Computed values

Calculations on Sn₂Bi₂Te₃Se₃ (P1̄) (2/2 superlattice) with r2SCAN+rVV10 yield a mean separation ⟨d⟩ between selenium and its 6 closest neighbors of 3.237 Å. Calculations on Sn₃Pb₃SeSTe₄ (P1) (2/2 superlattice) with hybrid DFT (HSE06) yield a mean separation ⟨d⟩ between selenium and its 6 closest neighbors of 3.093 Å. Calculations on Nb₂SeS (Pmm2) (3/3 superlattice) with DFT (r2SCAN) yield a mean separation ⟨d⟩ between selenium and its 6 closest neighbors of 2.627 Å. With DFT (r2SCAN), we obtain for Pb2CdSnSe2S2 (Pm) (3 + 3 superlattice) a mean separation ⟨d⟩ between selenium and its 6 closest neighbors of 2.999 Å and a mean separation ⟨d⟩ between sulfur and its 6 closest neighbors of 2.923 Å.